Computed values

| Compound | Symmetry | Case | Functional | Remark | Substitution energy [eV] |
|---|---|---|---|---|---|
| Cr2GaS8Ti2 | Imm2 | P-on-S substitution (next to 2 Cr, 1 Ga and 1 Ti), 1 of 16 replaced | PET-OMat-S (machine-learned potential) | - | 1.11 |
| Mo2Se8TaTi | Pmm2 | Sb-on-Mo substitution (site 2 of 2), 1 of 8 replaced | r2SCAN+rVV10 | - | 2.78 |
| 1T-Se2Ti | - | Te-on-Ti substitution, 1 of 9 replaced | rVV10 | - | 3.85 |
| AgAlS2 | P3m1 | Sb-on-Al substitution, 1 of 9 replaced | r2SCAN | - | 3.08 |
| Nb3ReSe8 | - | Ta-on-Nb substitution (site 3 of 3) in a sheet, 1 of 9 replaced | r2SCAN | doubtful: the cell isn't fully relaxed | 0.19 |
| AuIn2Sc3 | P4/mmm | Zn-on-In substitution, 1 of 8 replaced | r2SCAN | - | 0.31 |
| AcBiCd2O6 | R3 | Ag-on-Cd substitution (site 2 of 2), 1 of 6 replaced | HSE06 | doubtful: it includes the strain energy of another functional's geometry | 3.11 |
| InPd5 | R32 | Zn-on-Pd substitution (next to 2 In and 10 Pd), 1 of 20 replaced | PBEsol | - | -0.80 |
| HfNbRh6 | P-6m2 | Au substituting for Rh (site 2 of 2), 1 in 18 | LDA | doubtful: it includes the strain energy of another functional's geometry | 0.27 |
| A15 Cr3Ge | - | Al-on-Ge substitution, 1 of 8 replaced | LDA | - | 0.24 |
| scheelite-type CaMoO4 | I41/a | Se substituting for O, 1 in 16 | WC | doubtful: it includes the strain energy of another functional's geometry | 4.47 |
| Ga5In4Zn | P1 | Ge-on-Ga substitution (site 2 of 5), 1 of 15 replaced | PBEsol | - | 0.13 |
| BiNb3 | Pm-3n | Pb-on-Bi substitution, 1 of 8 replaced | PET-OMAD-S (machine-learned potential) | - | 0.38 |
| ZrPtIn5 | P4/mmm | Fe substituting for Pt, 1 in 4 | r2SCAN | - | 1.83 |
| Ga7AlN6P2 | Cm | S substituting for P (next to 1 Al and 3 Ga), 1 in 4 | PET-OMat-S+D3(BJ) (machine-learned potential) | - | -1.04 |
| Y2Cr2C3 | C2/m | B substituting for C (3-fold site), 1 in 12 | r2SCAN+rVV10 | - | 0.40 |
| Ba2Cu3S6V | C2/c | Sb-on-S substitution (4-fold site), 1 of 12 replaced | r2SCAN | - | 2.45 |
| 1T-ZrTe2 | P-3m1 | K substituting for Zr, 1 in 9 | rVV10 | - | 2.62 |
| InS2Y4 | P2_1/m | Ga-on-In substitution, 1 of 4 replaced | r2SCAN+SOC | doubtful: it includes the strain energy of another functional's geometry | -0.04 |
| La2Cu3AuAs4 | C222 | P substituting for As (site 3 of 3), 1 in 12 | PET-MAD-S 1.6 (machine-learned potential) | - | -0.19 |
| Co7Ge6Ti4 | Im-3m | Sn-on-Ge substitution, 1 of 12 replaced | vdW-DF2 | doubtful: it includes the strain energy of another functional's geometry | 1.02 |
| L12 AlNi3 | - | Pt-on-Ni substitution, 1 of 24 replaced | MACE-MPA-0 (machine-learned potential) | - | -0.53 |
| GeLi2S4Sn | Cm | Bi-on-Sn substitution, 1 of 4 replaced | r2SCAN+rVV10 | - | 1.28 |
| As2BiSr5 | Fmmm | Zn-on-As substitution, 1 of 8 replaced | MACE-MPA-0 (machine-learned potential) | - | 2.95 |